amorphous 2:1:1 indium-gallium-zinc oxide, Ga atom (bonded to 4 O; to 5 O without the defect; 2.50 Å from the defect) at an O vacancy (charge +2; the missing O was bonded to 2 Ga and 1 Zn; nearest metals Zn at 2.0 Å, Ga at 2.2 Å, Ga at 2.3 Å, Ga at 2.5 Å and Ga at 3.3 Å) | HSE06 on r²SCAN geometries (remark: such values missed their lab check; a learned potential made the glass) | quadrupole interaction constant C_Q of the ⁷¹Ga nucleus: 24.9 MHz
amorphous indium gallium oxide with an atomic In:Ga ratio of 1:5, Ga atom (bonded to 4 O; to 5 O without the defect; 3.66 Å from the defect) at an O vacancy (charge 0; the missing O was bonded to 1 In and 3 Ga; nearest metals Ga at 1.3 Å, In at 2.2 Å, Ga at 2.4 Å, Ga at 3.0 Å and In at 3.5 Å) | r2SCAN meta-GGA (remark: such values missed their lab check; a learned potential made the glass) | quadrupole interaction constant C_Q of the ⁷¹Ga nucleus: -25.9 MHz | EFG asymmetry parameter η: 0.42
amorphous Ga<sub>2</sub>O<sub>3</sub>, Ga atom (bonded to 4 O; to 5 O without the defect; 2.11 Å from the defect) at an O vacancy holding one H (charge +1; as H on metal; the missing O was bonded to 3 Ga; nearest metals Ga at 1.7 Å, Ga at 1.9 Å, Ga at 2.1 Å, Ga at 3.3 Å and Ga at 3.4 Å) | r2SCAN meta-GGA (remark: such values missed their lab check; a learned potential made the glass) | quadrupole interaction constant C_Q of the ⁷¹Ga nucleus: -27.5 MHz | EFG asymmetry parameter η: 0.44
amorphous 1:1:2 indium-gallium-zinc oxide, Ga atom (with a share of the trapped electrons; neighbours O at 1.86, 1.93 and 1.99 Å; nearest metal Zn at 2.39 Å; 4.5 Å from the defect) at an O vacancy holding one H (charge -1; as H on metal; the missing O was bonded to 1 Ga and 2 Zn; nearest metals Zn at 1.6 Å, Zn at 1.9 Å, Ga at 2.0 Å, Zn at 2.9 Å and Ga at 3.3 Å) | r2SCAN meta-GGA (remark: such values missed their lab check; a learned potential made the glass; it may ionize in a larger cell; metals trap two of the electrons, and in HSE06 such forms are almost never as stable as charge +1) | quadrupole interaction constant C_Q of the ⁷¹Ga nucleus: -27.8 MHz | EFG asymmetry parameter η: 0.32
amorphous gallium zinc oxide with an atomic Ga:Zn ratio of 2:1, Ga atom (bonded to 5 O; 3.55 Å from the defect) at an O vacancy (charge 0; the missing O was bonded to 1 Ga and 2 Zn; nearest metals Zn at 1.3 Å, Ga at 1.8 Å, Zn at 2.8 Å, Ga at 3.0 Å and Zn at 3.1 Å) | HSE06 on r²SCAN geometries (remark: such values missed their lab check; a learned potential made the glass; includes a lasting rearrangement of the glass; the sign means little, as η is near 1) | quadrupole interaction constant C_Q of the ⁷¹Ga nucleus: -16.1 MHz
amorphous InGaZnO4, Ga atom (bonded to 4 O; 2.38 Å from the defect) at interstitial H (charge +1; as a hydroxyl; nearest metals Ga at 2.4 Å, Ga at 2.5 Å, In at 2.5 Å, In at 2.6 Å and Zn at 3.3 Å) | LAK on r²SCAN geometries (remark: such values missed their lab check; a learned potential made the glass) | quadrupole interaction constant C_Q of the ⁷¹Ga nucleus: -11.2 MHz
amorphous gallium zinc oxide with an atomic Ga:Zn ratio of 5:1, Ga atom (bonded to 5 O; to 4 O without the defect; 3.42 Å from the defect) at interstitial H (charge -1; as H on metal; nearest metals Ga at 1.6 Å, Ga at 2.1 Å, Ga at 3.0 Å, Ga at 3.1 Å and Zn at 3.3 Å) | LAK on r²SCAN geometries (remark: such values missed their lab check; a learned potential made the glass; usually not the lowest form at this charge; includes a lasting rearrangement of the glass) | quadrupole interaction constant C_Q of the ⁷¹Ga nucleus: 12.1 MHz
amorphous indium gallium oxide with an atomic In:Ga ratio of 1:1, Ga atom (bonded to 4 O; 2.35 Å from the defect) at interstitial H (charge -1; as a hydroxyl; nearest metals Ga at 2.4 Å, Ga at 2.5 Å, In at 2.7 Å, In at 2.7 Å and Ga at 2.7 Å) | LAK on r²SCAN geometries (remark: such values missed their lab check; a learned potential made the glass; metals trap two of the electrons, and in HSE06 such forms are almost never as stable as charge +1; includes a lasting rearrangement of the glass) | quadrupole interaction constant C_Q of the ⁷¹Ga nucleus: 27.2 MHz
amorphous In-Ga oxide (In:Ga = 3:1), Ga atom (bonded to 4 O at 1.79 to 1.91 Å), defect-free, quenched sample 2 | r2SCAN meta-GGA (remark: such values missed their lab check; a learned potential made the glass) | quadrupole interaction constant C_Q of the ⁷¹Ga nucleus: 15.5 MHz | EFG asymmetry parameter η: 0.28
amorphous 1:4:1 indium-gallium-zinc oxide, Ga atom (bonded to 4 O; 3.35 Å from the defect) at interstitial H (charge +1; as a hydroxyl; nearest metals Ga at 2.5 Å, Zn at 2.5 Å, In at 3.0 Å, Ga at 3.4 Å and In at 3.4 Å) | LAK on r²SCAN geometries (remark: such values missed their lab check; a learned potential made the glass) | quadrupole interaction constant C_Q of the ⁷¹Ga nucleus: 19.6 MHz
amorphous In-Ga-Zn oxide (In:Ga:Zn = 4:2:3), Ga atom (bonded to 4 O and 1 H; to 4 O without the defect; 1.76 Å from the defect) at an O vacancy holding one H (charge -1; as H on metal; the missing O was bonded to 1 In, 1 Ga and 2 Zn; nearest metals Zn at 1.6 Å, In at 2.0 Å, In at 2.2 Å, Zn at 2.3 Å and Ga at 3.0 Å) | LAK on r²SCAN geometries (remark: such values missed their lab check; a learned potential made the glass; it may ionize in a larger cell; metals trap two of the electrons, and in HSE06 such forms are almost never as stable as charge +1) | quadrupole interaction constant C_Q of the ⁷¹Ga nucleus: 9.9 MHz
amorphous indium gallium oxide with an atomic In:Ga ratio of 1:2, Ga atom (bonded to 6 O; 3.82 Å from the defect) at an O vacancy holding one H (charge +1; as H on metal; the missing O was bonded to 2 In and 1 Ga; nearest metals Ga at 1.9 Å, In at 2.2 Å, In at 2.4 Å, Ga at 3.0 Å and Ga at 3.4 Å) | LAK on r²SCAN geometries (remark: such values missed their lab check; a learned potential made the glass) | quadrupole interaction constant C_Q of the ⁷¹Ga nucleus: -21.9 MHz
amorphous 1:3:2 indium-gallium-zinc oxide, Ga atom (bonded to 5 O; to 6 O without the defect; 2.77 Å from the defect) at an O vacancy holding two H (charge +2; as one H on metal and a hydroxyl; the missing O was bonded to 1 In, 1 Ga and 2 Zn; nearest metals Ga at 1.7 Å, Zn at 2.1 Å, Zn at 2.3 Å, In at 2.8 Å and Ga at 3.5 Å) | r2SCAN meta-GGA (remark: such values missed their lab check; a learned potential made the glass) | quadrupole interaction constant C_Q of the ⁷¹Ga nucleus: 13.4 MHz | EFG asymmetry parameter η: 0.77
amorphous 3:2:1 indium-gallium-zinc oxide, Ga atom (bonded to 5 O; 2.71 Å from the defect) at an O vacancy holding two H (charge 0; as two H on metals; the missing O was bonded to 2 In and 1 Zn; nearest metals In at 2.0 Å, Zn at 2.3 Å, In at 2.4 Å, Ga at 2.8 Å and Ga at 3.4 Å) | LAK on r²SCAN geometries (remark: such values missed their lab check; a learned potential made the glass) | quadrupole interaction constant C_Q of the ⁷¹Ga nucleus: -25.0 MHz
amorphous 1:3:6 indium-gallium-zinc oxide, Ga atom (bonded to 4 O; 3.37 Å from the defect) at an O vacancy holding one H (charge +1; as H on metal; the missing O was bonded to 1 In, 1 Ga and 1 Zn; nearest metals Ga at 2.0 Å, Zn at 2.3 Å, In at 2.7 Å, Zn at 3.3 Å and Zn at 3.5 Å) | HSE06 on r²SCAN geometries (remark: such values missed their lab check; a learned potential made the glass; includes a lasting rearrangement of the glass) | quadrupole interaction constant C_Q of the ⁷¹Ga nucleus: 10.6 MHz
amorphous gallium zinc oxide with an atomic Ga:Zn ratio of 1:1, Ga atom (neighbours O at 1.81, 1.81, 1.83 and 1.88 Å; nearest metal Zn at 2.93 Å; 2.37 Å from the defect) at interstitial H (charge +1; as a hydroxyl; nearest metals Ga at 2.4 Å, Ga at 2.5 Å, Ga at 2.5 Å, Zn at 2.6 Å and Zn at 2.7 Å) | r2SCAN meta-GGA (remark: such values missed their lab check; a learned potential made the glass) | quadrupole interaction constant C_Q of the ⁷¹Ga nucleus: 15.5 MHz | EFG asymmetry parameter η: 0.74